First-principles data

PBEsol predicts that Pb4SSe2Te (space group R3m, #160) (at 6 GPa) has a volume of 26.3 Å³/atom.
PBEsol gives InGa3As3N (space group Pm) (+3.6% uniaxial strain along [001], other dimensions held) an energy relative to the unstrained cell of 11.13 meV/atom and a uniaxial stress, positive in tension of 4.682 GPa.
SevenNet-l3i5 (machine-learned potential) predicts that NaZnAsO4 (space group I-4, #82) has a volume of 15.2 Å³/atom.
PET-OMAD-S (machine-learned potential) gives V6Mo3W (space group Amm2, #38) a volume of 13.9 Å³/atom.
HSE06 predicts that ScTaO4 (space group Cmmm) has a computed band gap of 4.25 eV.
LDA predicts that Hf2Co4AgAu (space group I4/mmm, #139) has a density of states within about 0.4 eV of the Fermi level of 0.900 states/eV per atom, a spin polarisation near the Fermi level of -48.34 % and a largest spin moment on one atom of 0.467 μB.
PET-OMAD-S+D3(BJ) (machine-learned potential) gives SnInBiSe (space group P3m1, #156) a shear modulus (Hill average) of 13.23 GPa, a Young's modulus (Hill average) of 35.74 GPa, an elastic constant C11 of 62.29 GPa, an elastic constant C12 of 28.92 GPa, an elastic constant C13 of 31.31 GPa and an elastic constant C33 of 52.42 GPa.
SevenNet-l3i5 (machine-learned potential) gives ScAgZn2 (space group Fm-3m, #225) a formation energy of -0.30 eV/atom.
r²SCAN predicts that Cd7S3SeTe3 (space group R3m, #160) (remark: without LO-TO splitting) has a highest zone-center phonon of 285 cm-1.
PBEsol+DMFT predicts that NbTaW2Si2 (space group Fmm2, #42) has a largest lasting moment of a d shell in the paramagnet of 0.106 μB, a largest instantaneous moment of a d shell of 1.719 μB and a mass enhancement of the quasiparticles of 1.024.
PBEsol gives Cs2AgTlF6 (space group Fm-3m) a formation energy of -2.09 eV/atom.
r²SCAN predicts that CoPtB2 (space group Amm2, #38) has a computed band gap of 0.00 eV.